Calculated properties

Q: What does HSE06 hybrid DFT give for the Al_Li defect in LiNbO3-type lithium metatantalate (remark: this charge state isn't settled)?
A: The shortest Al–O bond length, q = +2 is 1.90 Å and the Al displacement from the ideal lattice site, charge state +2 is 0.22 Å.

Q: What does PBEsol ΔSCF on r²SCAN+rVV10 geometries give for an O atom (in Cl2HMoO2; bonded to Mo, and to Si of the surface) of reacted MoO2Cl2 (turned into Cl2HMoO2 (with H from the slab, on Si)) on H-terminated Si(110) (one H per top-layer Si atom) (adsorbed at a surface density of 0.80 × 10¹⁴ per cm²) (remark: not checked against measurements; other products may be lower; less sure, as electrons probably drifted into a level that the hole pulls down)?
A: The O 1s CLS vs. Mo-bonded O in gas-phase MoO2Cl2 is -2.31 eV.

Task: estimate the scalar-relativistic r²SCAN result for an isolated pair of neutral Cs and Hf atoms (lowest electronic state found, relative to the separate atoms) (remark: not checked against measurements).
Answer: V(r = 0.9 Å) 479.6 eV, V(r = 1 Å) 310.0 eV and V(r = 1.1 Å) 204.5 eV

Q: What does r2SCAN meta-GGA give for the V_Al–B complex in OsAl (Pm-3m) (B coordinated by 8 Os and 6 Al, vacancy formation energy included, B referenced to α-rhombohedral boron and removed Al to elemental Al) (remark: not checked against measurements)?
A: The solution energy E_sol excluding zero-point energy is 2.20 eV.

Q: What does HSE06 on r²SCAN geometries give for an In atom (bonded to 5 O; to 4 O without the defect; 2.20 Å from the defect) at an O vacancy (charge +2; the missing O was bonded to 3 In and 1 Zn; nearest metals In at 2.2 Å, In at 2.4 Å, Zn at 2.5 Å, In at 2.5 Å and Zn at 3.1 Å) in amorphous InGaZnO4 (remark: such values missed their lab check, which had only other elements; a learned potential made the glass)?
A: The ¹¹⁵In quadrupole coupling C_Q (eQV_zz/h) is 270 MHz.

Task: estimate the RPBE-D3//r²SCAN+rVV10 result for SF6 adsorbate on a clean bixbyite Y2O3(111) slab (intact molecule, surface coverage 0.52 nm^-2) (remark: not checked against measurements; at best metastable, as a reacted form is lower in r2SCAN+rVV10).
Answer: binding energy to the surface (negative if bound) -0.28 eV

Q: What does harmonic transition-state theory on r²SCAN+rVV10//rev-vdW-DF2 give for AlClI* dissociation to AlI* + Cl* on the IrAl(110) surface exposing both Al and Ir (remark: the same calculation in rev-vdW-DF2 missed its lab check on barriers)?
A: The base-10 logarithm of the forward reaction rate constant in s⁻¹ at 200 °C is 4.1, the base-10 logarithm of the forward reaction rate constant in s⁻¹ at 300 °C is 5.4, the base-10 logarithm of the forward reaction rate constant in s⁻¹ at 400 °C is 6.4 and the log₁₀(k_−1/s⁻¹), reverse step, per site with θ = 1 for each reacting adsorbate, T = 300 °C is 8.3.

Q: What does r²SCAN-D4//ωB97X-D3(BJ) give for the process e⁻ + TiF4(PH3) → TiF4⁻ + PH3 (DEA, gas phase) (remark: not checked against measurements)?
A: The Eth (thermochemical, 0 K) is -0.94 eV.

Task: estimate the r²SCAN+rVV10 on rev-vdW-DF2 geometries result for an ordered monolayer of the phosphonic acid C11H25O3P (R-PO(OH)2 → RPO3H* + H*, R = undecyl, H* on a surface anion) on clean (0001) facet of α-phase Al2O3 (remark: this kind of calculation missed its lab check; at one density or more, protons moved, so the layer isn't quite the equation's product; at one density or more, includes a rearrangement of the surface).
Answer: optimal packing density among 2.56, 3.41 and 5.11 (lowest energy per molecule) 2.56 molecules/nm²

Q: What does r2SCAN meta-GGA give for a Ga atom (bonded to 4 O; 2.75 Å from the defect) at an O vacancy holding one H (charge -1; as H on metal; the missing O was bonded to 4 Zn; nearest metals Zn at 1.6 Å, Zn at 1.8 Å, Zn at 1.9 Å, Zn at 2.1 Å and Zn at 2.9 Å) in Ga-Zn-O in the amorphous phase (Ga:Zn at. ratio 1:2) (remark: not checked against measurements; a learned potential made the glass; it may ionize in a larger cell; metals trap two of the electrons, and in HSE06 such forms are almost never as stable as charge +1; without the cell's charged background, about 0.2 eV higher per unit of positive charge; with the core hole its sign may differ)?
A: The Ga 1s XPS binding energy shift (initial-state approximation) referenced to the mean of all Ga sites in the defect-free film is -0.34 eV and the Ga 1s binding energy shift in the initial-state approximation, relative to the same atom without the defect is -0.09 eV.

Task: estimate the transition-state theory on optB88-vdW//r²SCAN+rVV10 result for the reaction O-[C3H9Si]* + Hf(NMe2)4 → O-Hf(NMe2)3* + [C3H9Si]NMe2 (Hf(NMe2)4 = tetrakis(dimethylamido)hafnium) at a full inhibitor layer of (dimethylamino)trimethylsilane (bound by SiMe3(NMe2) + H* → SiC3H9* + C2H7N; 3.4 per nm²), less one molecule per cell, on amorphous TiO2 with 4.1 OH per nm² (1.46 nm² cell, gas at 10 Pa) (remark: not checked against measurements; an unconfirmed saddle; one patch of a glass that a learned potential made; with estimated vibrations).
Answer: log10 of the net rate per site in s⁻¹ at 150 °C, for this reaction in the absence of competing ones -17.2, log10 of the net rate per site in s⁻¹ at 250 °C, for this reaction in the absence of competing ones -15.1 and log10 of the net rate per site in s⁻¹ at 350 °C, for this reaction in the absence of competing ones -13.7

Task: estimate the transition-state theory on r²SCAN+rVV10 result for the reaction Si-CH3 + HF → Si-F + CH4 of one molecule with one Si-CH3 bond in amorphous organosilicate dielectric (SiCOH) averaging 0.67 methyl groups per silicon atom (simulated as Si27C18O45H54) (one site picked for a low-lying TS, d(Si–C) = 1.83 Å, attacked Si bound to 3 O + 1 C, leaving C to 3 H + 1 Si, ∠Si–C–X = 110°, 111°, 113°) (remark: not checked against measurements; the glass is a bond-switching model; no tunnelling or back reaction).
Answer: lg A at 25 °C (prefactor A in s⁻¹, incl. ZPVE contribution) 13.8, log10(k/s⁻¹) at 400 °C, with the molecule already next to the bond 0.0, log₁₀ of the pseudo-first-order rate constant per bond in s⁻¹, in equilibrium with gas at 1 bar and 400 °C -3.6, lg A at 400 °C (prefactor A in s⁻¹, incl. ZPVE contribution) 12.8, log10(k/s⁻¹) at 900 °C, with the molecule already next to the bond 5.2 and log₁₀ of the pseudo-first-order rate constant per bond in s⁻¹, in equilibrium with gas at 1 bar and 900 °C 0.4

Task: estimate the HSE06 hybrid DFT result for hydrogen interstitial (H_i) in amorphous In-Ga oxide with In:Ga = 1:2 (mean over samples, Fermi level at the conduction band minimum, against ½H2) (remark: a learned potential made the glass; not checked against measurements).
Answer: defect formation energy at the lowest-energy site, q = +1 -0.85 eV and formation energy at the most stable site in charge state -1 (hydride only at charge -1) 0.61 eV

Q: What does DFT (PBEsol) give for the Σ3 (110) twist grain boundary in diamond-cubic Ge (remark: not checked against measurements)?
A: The interfacial energy of the grain boundary is 0.557 J m-2.

Task: estimate the rev-vdW-DF2 result for Cp(ads) → cyclo[CCHCHCHCH](ads) + H(ads) on the Si-terminated (10-12) surface of TaSi2 (remark: this method missed its lab check).
Answer: activation barrier relative to the adsorbed reactant 0.96 eV

Q: What does r²SCAN+rVV10 give for atomic Cl adsorbed on bare GaSb(110) (coverage 0.63 per nm²) (remark: a self-trapped state could be lower; the gap nearly closes, so it's sensitive to the cell and method)?
A: The sum of the net atomic Bader charges over the adsorbate is -0.64 e, the change in vacuum level on adsorption is 0.42 eV and the modulus of the adsorbate's Hirshfeld-projected spin magnetic moment is 0.01 Bohr magnetons.

Q: What does harmonic transition-state theory on rev-vdW-DF2 give for the reaction SiH2I2* → SiHI2* + H* on Ni/Si-terminated NiSi(010) (axes b < a < c) (remark: this method missed its lab check on barriers; a bond is so stretched that an adsorbate may be little more than its pieces)?
A: The log₁₀(k_−1/s⁻¹), reverse step, per site with θ = 1 for each reacting adsorbate, T = 300 °C is 6.6.

Task: estimate the PBEsol on HSE06 geometries result for Cu on Si's site in Si2N2O (Cmc21) (charge -1, spin 1, about C1 symmetry).
Answer: summed spin population Σρ(Cu) 0.83 electrons, summed spin population Σρ(N) 0.89 electrons, summed spin population Σρ(O) 0.20 electrons and summed spin population Σρ(Si) 0.07 electrons

Q: What does ωB97M-V/C-PCM//B3LYP-D4 give for the aqueous-phase oxidation of SiH2(GeH3)-GeH3 (a cluster representing SiGe) at the Si-Ge bond by the HO2⁻ ion (3 additional explicit water molecules, 1 M etchant, stepwise oxidation) (remark: this method missed its lab check; ωB97M-V's barriers for Ge and SiGe are far above those from measured etch rates)?
A: The Gibbs free energy of activation ΔG‡ at 25 °C for the greatest climb from the reactants or any previously reached minimum is 48.6 kJ mol⁻¹ and the log10 of the Eyring rate constant per bond (s⁻¹) at 25 °C and 1 M etchant is 4.3.

Q: What does HSE06 hybrid DFT give for the Cu_Ga defect in wurtzite gallium mononitride (lowest formation energy configuration for each q) (remark: a doubtful electronic state; not checked against measurements)?
A: The (0/-1) charge transition level above the VBM at -1.5% hydrostatic volume change is 1.057 eV, the (0/-1) charge transition level above the VBM at +1.5% hydrostatic volume change is 1.005 eV, the thermodynamic transition level ε(0/-1) relative to the valence band maximum under +2% biaxial strain in the (001) plane is 0.885 eV, the thermodynamic transition level (0/-1) relative to the valence band maximum, uniaxial stress along [100] giving -1% strain, energetically preferred orientation is 1.026 eV and the thermodynamic transition level (0/-1) relative to the valence band maximum, uniaxial stress along [100] giving +1% strain, energetically preferred orientation is 1.028 eV.

Task: estimate the r²SCAN+rVV10 result for the reaction O-H* + HfCl4 → O-HfCl3* + HCl at a full inhibitor layer of ethanethiol (bound by EtSH + OH* → C2H5S* + H2O; 3.3 per nm²), less one molecule per cell, on a-HfO2 with an OH site density of 6.7 sites/nm² (slab cell with a surface area of 1.19 nm²) (remark: one patch of a glass that a learned potential made).
Answer: Bader charge on the reacting Hf atom in the transition state 2.48 e and Bader charge on the reacting Cl atom in the transition state -0.37 e

Q: What does rev-vdW-DF2 give for Mo(321) with adsorbed BF3?
A: The d_min(F–Mo), adsorbate F to surface Mo is 2.30 Å, the d_min(B–Mo), adsorbate B to surface Mo is 2.42 Å and the longest F–B bond in the adsorbed species is 1.44 Å.

Q: What does DFT (PBEsol) give for the B_i defect in titanium disilicide (Fddd) (a < b < c axis setting) (remark: not checked against measurements)?
A: The formation energy relative to the most stable B site in the extreme Ti-rich limit, where a native defect has zero formation energy is 0.00 eV, the formation energy relative to the most stable B site in the extreme Si-rich limit, where a native defect has zero formation energy is 0.00 eV and the formation energy relative to the most stable B site, at the midpoint of the chemical potential range is 0.00 eV.

Task: estimate the DD-RSH-CAM result for interstitial B in rutile GeO2 (P42/mnm) (remark: a lower state may be missing; this method missed its lab check).
Answer: most positive stable charge state 3 e and lowest value of q among the stable charge states 0.00 e

Task: estimate the HSE06-D3(BJ) result for the band of the Si-O stretch of OH bonded to Si (mixed with the motion of the slab's own bonds; 3 modes per cell) on a-SiO2 terminated by OH at an areal density of 4.1 nm⁻² (A_cell = 1.5 nm²) (remark: not checked against measurements; one small patch, and a learned potential made the glass).
Answer: infrared intensity per cell for polarization perpendicular to the surface 63 km/mol

Task: estimate the ωB97M-V//ωB97X-D3(BJ) result for the gas-phase dissociation AlCl2(OtBu)⁻ → AlCl(OtBu)⁻ + Cl (remark: not checked against measurements).
Answer: dissociation energy (T = 0 K) 3.87 eV

Q: What does harmonic transition-state theory on r²SCAN+rVV10//rev-vdW-DF2 give for the splitting of an adsorbed Si2H6 molecule into 2 SiH3 adspecies on Cu(111) (remark: the same calculation in rev-vdW-DF2 missed its lab check on barriers; an adsorbate has partly split; it probably has a faster way to split)?
A: The base-10 logarithm of the forward reaction rate constant in s⁻¹ at 200 °C is 12.0, the base-10 logarithm of the forward reaction rate constant in s⁻¹ at 300 °C is 12.2 and the base-10 logarithm of the forward reaction rate constant in s⁻¹ at 400 °C is 12.3.

Task: estimate the harmonic transition-state theory on RPBE//rev-vdW-DF2 result for SiH2Cl(a) → SiHCl(a) + H(a) on the (110) face of CsCl-prototype RuSi terminated by both Ru and Si.
Answer: base-10 logarithm of the forward reaction rate constant in s⁻¹ at 200 °C 8.1, base-10 logarithm of the forward reaction rate constant in s⁻¹ at 300 °C 9.1, base-10 logarithm of the forward reaction rate constant in s⁻¹ at 400 °C 9.8 and log₁₀(k_−1/s⁻¹), reverse step, per site with θ = 1 for each reacting adsorbate, T = 300 °C 10.5

Q: What does rev-vdW-DF2 give for dinickel boride (I4/mcm) (remark: not checked against measurements)?
A: The harmonic-level free energy change on formation from the elements at 200 °C is -0.306 eV/atom, the harmonic-level free energy change on formation from the elements at 300 °C is -0.309 eV/atom and the harmonic-level free energy change on formation from the elements at 400 °C is -0.311 eV/atom.

Task: estimate the r²SCAN-D4//ωB97X-D3(BJ) result for the gas-phase dissociation SiH3(nBu) → SiH2(nBu) + H (remark: not checked against measurements).
Answer: bond strength (BDE, 0 K) 3.75 eV

Task: estimate the RPBE ΔSCF on r²SCAN+rVV10 geometries result for an O atom (bonded to C; one of 2 alike) of intact adsorbed CoCp(CO)2 on clean NiAl(110) (adsorbed at a surface density of 1.08 × 10¹⁴ per cm²) (remark: not checked against measurements).
Answer: core-level O 1s binding-energy shift (relative to O bonded to C in gaseous CoCp(CO)2, after adding the adsorbate-free surface's work function) -2.99 eV

Q: What does TASK give for a Ge3≡Ge• dangling bond near the HfO2/Ge(001) interface (at a depth of 0.4 Å in Ge, measured from interface 1 between its upper (001) face and HfO2) (remark: one site in one model; the same calculation in HSE06 failed its lab check on Si and SiC)?
A: The Et − Ev (0/-1), Ge is 0.07 eV.